DFT results

ωB97M-V/SMD//B3LYP-D4 gives the third intermediate in the aqueous cleavage of the Si-Ge bond of SiH3-GeH3 (a cluster model of SiGe) by F⁻ with NH4⁺ (3 further explicit waters, etchant at 1 mol/L, its parts already together, associative path; at this point: with the bond broken and a new group on the center) an IAO atomic charge at the Si centre of 1.05 e and an IAO charge on the leaving Ge of -0.41 e.

ωB97M-V/SMD//B3LYP-D4 gives the second intermediate in the aqueous cleavage of the Si-Ge bond of SiH(OH)2-GeH3 (a cluster model of SiGe) by NH2O⁻ (3 further explicit waters, etchant at 1 mol/L, associative path; at this point: with the bond broken and a new group on the center) an IAO atomic charge at the Si centre of 1.66 e and an IAO charge on the leaving Ge of -0.38 e.

ωB97M-V/SMD//B3LYP-D4 gives the third intermediate in the aqueous cleavage of the Si-Si bond of SiH2(SiH3)-SiH3 (a cluster model of silicon) by F⁻ (6 further explicit waters, etchant at 1 mol/L, associative path; at this point: with the bond broken and a new group on the center) an IAO atomic charge at the Si centre of 0.88 e and an IAO charge on the leaving Si of -0.28 e.

ωB97M-V/SMD//B3LYP-D4 predicts that the fourth transition state in the aqueous cleavage of the Si-Si bond of SiF3-SiH3 (a cluster model of silicon) by F⁻ with NH4⁺ (3 further explicit waters, etchant at 1 mol/L, its parts already together, associative path; at this point: 2 H transfers) has an IAO atomic charge at the Si centre of 2.08 e and an IAO charge on the leaving Si of -0.20 e.